Computed values

Li2VNbO6 in R-3
functional: SevenNet-l3i5 (machine-learned potential)
min. optical phonon freq. at Γ (imag. as negative): -237.1 1/cm

Zr2N2ClBr in Pmm2, +1.6% biaxial strain in the (001) plane
functional: PBE+D3(BJ)
min. optical phonon freq. at Γ (imag. as negative): 57.75 1/cm
average ε_∞: 5.720

GaAlAsSb in Pmm2
functional: LDA
min. optical phonon freq. at Γ (imag. as negative): 64.80 1/cm

GeSiO4 in Cmmm, +1.5% shear, axes [001] and [010]
functional: GGA-PBE
min. optical phonon freq. at Γ (imag. as negative): 184.9 1/cm
average ε_∞: 3.942
polarization-averaged long-wavelength refractive index: 1.986

GeSi7 in Amm2, at 4.5 GPa
functional: PET-OMAD-S (machine-learned potential)
min. optical phonon freq. at Γ (imag. as negative): 69.99 1/cm

BP, 2D form
functional: LDA
min. optical phonon freq. at Γ (imag. as negative): 304.3 1/cm

ScGaN2 in R-3m
functional: GGA-PBE
min. optical phonon freq. at Γ (imag. as negative): 125.5 1/cm
average ε_∞: 9.060

CdIn2O4 in Fd-3m, keeping the ZnIn2O4 lattice
functional: GGA-PBE
min. optical phonon freq. at Γ (imag. as negative): 70.63 1/cm

Ge2Bi2Te5 in Cm
functional: PET-OMat-S (machine-learned potential)
min. optical phonon freq. at Γ (imag. as negative): -70.52 1/cm

Hg2SSe in P3m1, ε_biax = -3.6% in the (0001) plane
functional: GGA-PBEsol
min. optical phonon freq. at Γ (imag. as negative): 17.48 1/cm

Zn2STe in R3m, uniaxial [0001] strain of +2.25%
functional: vdW-DF-cx
min. optical phonon freq. at Γ (imag. as negative): 46.65 1/cm

2H-MoTe2 in P6_3/mmc
functional: vdW-DF-cx
min. optical phonon freq. at Γ (imag. as negative): 30.42 1/cm

Rh2O3 in R-3c, ε_biax = +1% in the (0001) plane
functional: r2SCAN+D3(BJ)
min. optical phonon freq. at Γ (imag. as negative): 201.7 1/cm

cuprite (Cu2O), ε_biax = +2.4% in the (001) plane, all other strains zero
functional: MACE-MPA-0 (machine-learned potential)
min. optical phonon freq. at Γ (imag. as negative): 55.69 1/cm

2H-WSe2, ε_biax = +2% in the (0001) plane, all other strains zero
functional: PET-OMat-S+D3(BJ) (machine-learned potential)
min. optical phonon freq. at Γ (imag. as negative): 19.52 1/cm

Li3Au in Fm-3m
functional: LDA
min. optical phonon freq. at Γ (imag. as negative): 188.2 1/cm